Computed values

Calculations on MgCdZn2Te4 in I-42m with DD-RSH-CAM with spin-orbit coupling yield a theoretical energy band gap of 2.4 eV.

Calculations on Sc2Rh3Au3 in Pmmm, #47 with DFT (r2SCAN) yield a G-modulus of 73 GPa and an elastic modulus of 192 GPa.